ordered InTe₀.₅Se₀.₅ (space group P4/mmm, tetragonal), (110) slab, thickness t = 15.3 Å by PW91 (remark: doubtful: it includes the strain energy of another functional's geometry) → surface energy γ 0.18 J m-2
Al5As4Sb (space group I-4m2), (100) surface, 6.1 Å film by MACE-MPA-0 (machine-learned potential) → surface energy γ 0.59 J m-2
wurtzite indium(III) antimonide (space group P6₃mc, hexagonal), (112̄0) slab, thickness t = 7.0 Å by SevenNet-l3i5 (machine-learned potential) → surface energy γ 0.28 J m-2
SrCaSn (space group Pnma, orthorhombic), (010) slab, thickness t = 5.1 Å by PBEsol → surface energy γ 0.64 J m-2
Ni₂TlS₂ (space group I4/mmm, tetragonal), (100) slab, thickness t = 7.4 Å by PBE (remark: doubtful: it includes the strain energy of another functional's geometry) → surface energy γ 0.31 J m-2
indium(III) nitride (space group F4̄3m, cubic), (110) slab, thickness t = 10.6 Å by revPBE+D3(BJ) (remark: doubtful: it includes the strain energy of another functional's geometry) → surface energy γ 1.72 J m-2
Ge₂SiN₄ (space group P2₁/m, monoclinic), (010) slab, thickness t = 4.5 Å by LDA → surface energy γ 2.70 J m-2
FePtPd₂Ni₂ (space group C2, monoclinic), (100) slab, thickness t = 4.3 Å by PBE (remark: doubtful: it includes the strain energy of another functional's geometry) → surface energy γ 1.61 J m-2
Li2Mg (space group Cmcm), (100) surface, 12.2 Å film by BLYP → surface energy γ 0.48 J m-2
TiMo (space group Cmmm, orthorhombic), (010) slab, thickness t = 7.0 Å by PBE → surface energy γ 2.20 J m-2
BaCr₂As₂ (space group I4/mmm, tetragonal), (101) slab, thickness t = 3.8 Å by LDA (remark: not the ground state; doubtful: it includes the strain energy of another functional's geometry) → surface energy γ 1.27 J m-2
Ag2CuAl (space group P3m1), (11-20) surface, 7.1 Å film by EAM (force field) → surface energy γ 1.21 J m-2
CrB-type calcium monosilicide, (001) slab, thickness t = 11.7 Å by PW91 (remark: doubtful: it includes the strain energy of another functional's geometry) → surface energy γ 0.75 J m-2
MnNiAs (space group F-43m), (110) surface, 6.0 Å film by SevenNet-0 (machine-learned potential) → surface energy γ 1.23 J m-2
ordered Ga₀.₅Al₀.₅N (space group P3m1, trigonal), (112̄0) slab, thickness t = 7.9 Å by PBEsol (remark: doubtful: it includes the strain energy of another functional's geometry) → surface energy γ 2.15 J m-2
Hg3S2Se (space group I-4m2), (100) surface, 4.2 Å film by PBEsol → surface energy γ 0.17 J m-2
KLaHf₂O₆ (space group I4̄2m, tetragonal), (100) slab, thickness t = 11.4 Å by PBE (remark: doubtful: it includes the strain energy of another functional's geometry) → surface energy γ 1.12 J m-2
B₂NP (space group R3m, rhombohedral), (112̄0) slab, thickness t = 5.8 Å by MACE-MPA-0 (machine-learned potential) → surface energy γ 0.39 J m-2
BiSbSe₃ (space group Pnma, orthorhombic), (100) slab, thickness t = 5.8 Å by PBE → surface energy γ 0.04 J m-2
Ga2PAs (space group C2/m), (001) surface, 6.7 Å film by PET-OMat-S+D3(BJ) (machine-learned potential) → surface energy γ 0.80 J m-2
InAlSe₃ (space group R3c, rhombohedral), (112̄0) slab, thickness t = 6.6 Å by PBEsol → surface energy γ 0.41 J m-2
ordered In₀.₅Ga₀.₅S (space group Pmn2₁, orthorhombic), (100) slab, thickness t = 9.4 Å by WC (remark: doubtful: it includes the strain energy of another functional's geometry) → surface energy γ 0.70 J m-2
CuAu-type MgIn, (110) slab, thickness t = 11.6 Å by PBEsol (remark: doubtful: it includes the strain energy of another functional's geometry) → surface energy γ 0.68 J m-2
CoNiSi₂ (space group Pmn2₁, orthorhombic), (010) slab, thickness t = 10.4 Å by PBE → surface energy γ 2.55 J m-2
platinum, (001) slab, thickness t = 9.9 Å by MACE-MPA-0 (machine-learned potential) → surface energy γ 2.04 J m-2 [measured: Pt (Fm-3m): mean surface energy 2.28 J/m² (polycrystal)]
FeB-type titanium monosilicide, (010) slab, thickness t = 5.5 Å by LDA (remark: doubtful: it includes the strain energy of another functional's geometry) → surface energy γ 2.34 J m-2
CoSbO₄ (space group I4̄m2, tetragonal), (100) slab, thickness t = 7.8 Å by PBE → surface energy γ 0.81 J m-2
YAl₃N₄ (space group C2/m, monoclinic), (100) slab, thickness t = 4.9 Å by PBEsol (remark: doubtful: it includes the strain energy of another functional's geometry) → surface energy γ 2.43 J m-2
Al₂Ti (space group Fm3̄m, cubic), (111) slab, thickness t = 17.8 Å by vdW-DF-cx (remark: doubtful: it includes the strain energy of another functional's geometry) → surface energy γ 1.60 J m-2
OsSe2 (space group Pnnm), (010) surface, 8.9 Å film by SevenNet-l3i5 (machine-learned potential) → surface energy γ 0.81 J m-2
ZrNbN₂ (space group P6̄m2, hexagonal), (112̄0) slab, thickness t = 7.7 Å by PET-OMat-S (machine-learned potential) → surface energy γ 2.13 J m-2
titanium mononitride, (110) slab, thickness t = 6.0 Å by PBE → surface energy γ 2.71 J m-2